DFT results

Formula	Case	Method	Remark	Result
Si₄₀C₄₄H₆₀ model of a-SiC:H at 42 at% H	reaction Si-CH3 + H2O → Si-OH + CH4 of one molecule with one Si-CH3 bond, attack at Si in 4-fold C coordination, breaking a typical 1.89 Å bond to C, which has 3 H and 1 Si nearest neighbors and bond angles of 104°, 109° and 122° with that bond	r2SCAN+rVV10	this method missed its lab check on reaction energies; the glass is a bond-switching model	ΔE_r (free gas + empty glass → reacted glass + free gaseous byproduct, < 0 if favorable) -1.32 eV
the reaction Al(N(CH3)2)2(Me-amd)* → Al(N(CH3)2)(Me-amd)* + N(CH3)2* on Al-terminated RuAl(100)	Me-amd: N,N'-dimethylacetamidinate	r2SCAN+rVV10//rev-vdW-DF2	this method puts whole depositions too far uphill	ΔE of reaction with adsorbates at infinite separation 0.67 eV
reaction 2 NH2* → NH3* + NH* on Mo/N-terminated β-Mo2N(001)	-	optB88-vdW//rev-vdW-DF2	not checked against measurements; the program warned about an electronic state	ΔE of reaction with adsorbates at infinite separation -0.01 eV
non-crystalline SiO₂ with 4.1 surface OH groups per square nanometer	reaction nPrCOOH → C4H7O2* + H* (by O-H scission, opening one of the surface's Si-O bonds; nPrCOOH = butanoic acid), supercell area of 1.45 nm²	HSE06-D3(BJ)//r2SCAN+rVV10	not checked against measurements; one patch of a glass that a learned potential made; the slab has a lower form	reaction energy before product desorption, relative to the separated reactants -0.76 eV
phosphosilicate glass (P/Si molar ratio 0.125, simulated as Si₃₂P₄O₇₄)	reaction Si-O + NH3 → Si-NH2 + H-O of one molecule with one Si-O bond, one typical bond, r = 1.61 Å, θ(Si–O–Si) = 156°, nearest neighbors of attacked Si: 4 O, of leaving O: 2 Si	PBE0-D3(BJ) on r2SCAN+rVV10 geometries	the same calculation in r2SCAN+rVV10 missed its lab check on reaction energies; the glass is a bond-switching model; other bonds change too; the attacked bond doesn't fully break	E(product) − E(empty glass) − E(free molecule) 0.75 eV
Si₄₄N₆₂H₂₆ model of a-SiN:H with 20% hydrogen content	reaction Si-H + HF → Si-F + H2 of one molecule with one Si-H bond, one 1.48 Å bond chosen for a low-energy saddle point, first shell of the attacked Si: H at 1.48 Å and N at 1.71, 1.76 and 1.79 Å, first shell of the leaving H: 1 Si	PBE0-D3(BJ) on r2SCAN+rVV10 geometries	the same calculation in r2SCAN+rVV10 missed its lab check on reaction energies; the glass is a bond-switching model	ΔE_r (free gas + empty glass → reacted glass + free gaseous byproduct, < 0 if favorable) -1.30 eV
bare amorphous InGaZnO4	etch step *In + *OH + HCl(g) → *In-Cl + H2O(g) (HCl turning OH into H2O, with its Cl going to In; once the site has reacted with 1 HCl), 1.16 nm² cell	rev-vdW-DF2//r2SCAN+rVV10	not checked against measurements; one patch of a glass that a learned potential made; other bonds change too; the reference surface relaxed to a lower form	ΔE_rxn (separated reactants → separated products) -0.18 eV; E(adsorbed products) − E(separated reactants) -1.32 eV; ΔE_des of the gaseous product 1.14 eV
Si₀.₅Ge₀.₅(100)(2×1) with one H per dimer atom	etch step (*Si)2(*SiH)GeF + HF(g) + H2O(g) → (*Si)(*SiH)GeF2 + *SiH + H2O(g) (HF breaking the Ge-Si back bond, with H2O as the proton's relay), initial Ge site coordination: 1 F at 1.76 Å + 3 Si at 2.40/2.41/2.45 Å, A_cell = 1.22 nm²	RPBE//r2SCAN+rVV10	not checked against measurements; one random arrangement of the alloy; other bonds change too	ΔE_rxn (separated reactants → separated products) 0.29 eV; E(adsorbed products) − E(separated reactants) 0.27 eV; ΔE_des of the gaseous product 0.02 eV